DFT results

Calculations on a Cl atom (in Cl2P; bonded to P) of reacted PCl3 (split into Cl2P (on Hf and O) and Cl (on Hf)) on (-111)-oriented monoclinic HfO₂ after surface hydroxylation (2.3 × 10¹⁴ terminal and 2.3 × 10¹⁴ bridging OH groups/cm²) (adsorbed at an areal density of 0.76/nm²) with r2SCAN ΔSCF on r2SCAN+rVV10 geometries (remark: not checked against measurements; other products may be lower) yield an E_B(Cl 2p3/2) − E_B(Cl 2p3/2, Cl bonded to P in PCl₃ gas) of -2.04 eV, an initial-state term of ΔE_B(Cl 2p3/2) relative to Cl attached to P in PCl₃ gas of -0.85 eV and a final-state component ΔE_final of the Cl 2p3/2 shift from Cl bonded to P in PCl₃ gas of -1.19 eV.